Calculated properties

r²SCAN ΔSCF on r²SCAN+rVV10 geometries run on amorphous SiO2 after drying, with 1.4 free OH/nm² and exposed, strained Si centers, C atom (in C5H9O2; bonded to 2 O and C) of reacted tBuCOOH (split into C5H9O2 (on Si) and H (on O)), coverage 0.69 per nm² (remark: not checked against measurements; one small patch, and a learned potential made the glass; the surface is metastable, as it has a lower form; other products may be lower; less sure, as electrons probably drifted into a level that the hole pulls down) finished: core-level C 1s binding-energy shift (relative to C bonded to 2 O and C in gaseous tBuCOOH) = 0.17 eV, final-state (screening) part of the C 1s shift (relative to C bonded to 2 O and C in gaseous tBuCOOH) = -0.97 eV
r²SCAN run on W on Ga's site near the interface of amorphous SiO2 on amorphous InGaZnO4, 6.1 Å into the amorphous InGaZnO4 from interface 1 (remark: one site in one model; shallow levels aren't counted; includes a wider rearrangement of the stack) finished: stable charge across the gap of amorphous InGaZnO4 = 3 e
PBEsol (partly with r²SCAN force constants) + T-matrix and Boltzmann transport run on GaSb, P substituting for Ga, neutral (remark: the same calculation in r2SCAN missed its lab check; rough, as its electronic state depends on the k-points; the host's gap nearly or wholly closes in this functional; the force constants are rough) finished: threshold defect concentration (lowering the lattice thermal conductivity at 300 K by 10%) = 1.3e+18 cm⁻³, threshold defect concentration (lowering the lattice thermal conductivity at 300 K by 50%) = 3.7e+19 cm⁻³
r²SCAN+rVV10 run on β-Si3N4(0001) covered with NH2 (6.0 nm⁻²) and NH (6.0 nm⁻²), band of the rock of CH3 bonded to Si (mixed with the antisymmetric Si-C stretch of CH3 bonded to Si; the 4th highest in wavenumber of 4 such; one mode per cell) at the reacting site after the step N-H* + SiMe3(NMe2) → N-SiMe2(NMe2)* + CH4, 1.5 nm² cell (remark: the product may have lower forms) finished: share of the named motion in the band = 50 %
GGA-PBEsol run on ZrO2:Ge (Pca2₁, Ge on 6.25% of cation sites), clamped to the polar phase's (001) plane at +2% biaxial strain, in its own lowest orientation, one quasi-random Zr30Ge2O64 cell (remark: not checked against measurements) finished: energy relative to the polar Pca21 film = -9.8 meV per formula unit
DD-r²SCAN run on 4H-SiC, complex of a Si vacancy and O substituting for C, in its lowest form at each charge (remark: not checked against measurements) finished: lowest principal value of the elastic dipole (positive if it expands the crystal) (charge +1, Fermi level at the valence band top) = -5.0 eV, middle principal value of the elastic dipole (positive if it expands the crystal) (charge +1, Fermi level at the valence band top) = -1.6 eV, highest principal value of the elastic dipole (positive if it expands the crystal) (charge +1, Fermi level at the valence band top) = 8.7 eV
r²SCAN+rVV10 run on pseudomorphic Rh on bare TiN(111), ending in Ti, 3 monolayers (remark: the slab's magnetism may be an artefact) finished: work function = 4.65 eV, shortest distance from the first layer to substrate Ti = 2.61 Å, Bader charge per atom of the first layer = -0.69 e, magnitude of the top layer's Hirshfeld spin moment per atom = 1.45 μB, top layer's d-band centre relative to the Fermi level = -1.64 eV
ωB97M(2)//PBE0-D3(BJ) run on the gas-phase reaction Si(GeH3)F3 → SiF3 + GeH3 finished: bond dissociation enthalpy at 298 K = 332.6 kJ/mol